Calculated properties

| crystal | space group | system | functional | remark | result |
|---|---|---|---|---|---|
| CuAl2PSe2 | I-4m2 | - | WC | doubtful: it includes the strain energy of another functional's geometry | ΔH_f -0.59 eV/atom |
| delafossite YCuO2 | R-3m, No. 166 | ε_biax = +3% in the (0001) plane, all other strains zero | PET-OMAD-S+D3(BJ) (machine-learned potential) | - | ΔE vs. the undeformed cell 20.38 meV atom⁻¹; average in-plane normal stress (+ tensile, − compressive) 6.889 GPa |
| VMnGa | I4mm, No. 107 | - | DFT-r2SCAN | - | theoretical energy gap 0.00 eV |
| MnIrO4 | P21 | - | rVV10 | - | theoretical density 7.385 g/cc; mean nearest-neighbour distance 1.958 Å; lattice parameter a 3.042 Å; b 8.789 Å; lattice constant c 5.234 Å; conventional unit cell angle β 90.33 ° |
| NaUO4 | R-3m | - | DFT-r2SCAN | - | ΔH_f -2.60 eV/atom |
| ZrSnPt3Se10 | P3m1, No. 156 | - | r2SCAN+D3(BJ) | - | lattice parameter a 3.755 Å; lattice constant c 28.02 Å; theoretical density 7.691 g/cc; mean nearest-neighbour distance 2.586 Å; minimum first-shell distance around Zr 2.682 Å; longest Zr bond length in the first coordination shell 2.688 Å |
| bismuth niobate (BiNbO4) | P2/c, No. 13 | - | DFT-PBEsol | - | hole eff. mass (directional harmonic avg.) 0.887 mₑ |
| HfMnC | P-62m, No. 189 | - | PET-OMat-S (machine-learned potential) | - | ΔH_f -0.42 eV/atom |
| InGaTeS5 | P1, No. 1 | - | MS1 | - | hole eff. mass (directional harmonic avg.) 0.886 mₑ |
| ScGe2SbTe5 | P3m1, No. 156 | under an applied pressure of 2 GPa | r2SCAN+rVV10 | doubtful: the gap is so narrow that the bands may be inverted | effective mass of electrons 0.13 mₑ |
| HfTa4C3N | Cm, No. 8 | uniaxial [100] strain of +1%, laterally clamped | MVS | - | mean density of states in a window of roughly ±0.2 eV centred on E_F 0.408 states/eV per atom |
| CdHgZn2Te4 | Amm2, No. 38 | Cm atomic arrangement with 46% mixed pairs | CAM-B3LYP | - | theoretical energy gap 3.59 eV |
| Ta5Rh4Co | P4/mmm, No. 123 | - | PET-OMat-S (machine-learned potential) | - | B_0 222 GPa |
| Na2ZrSeO6 | R-3 | -1% biaxial strain in the (0001) plane | DFT-HSE06 | - | theoretical lowest direct band-gap energy E_dir 3.970 eV; ΔE vs. the undeformed cell 2.441 meV atom⁻¹; average in-plane normal stress (+ tensile, − compressive) -3.354 GPa |
| Ta8Hg | I4/mmm, No. 139 | +2.4% uniaxial deformation along [110] | DFT-r2SCAN | - | theoretical energy gap 0.00 eV |
| Ag5Al4 | P63/mcm | - | EAM (force field) | - | lowest q = 0 optical phonon frequency ν_opt (minus sign if imaginary) -33.01 cm⁻¹ |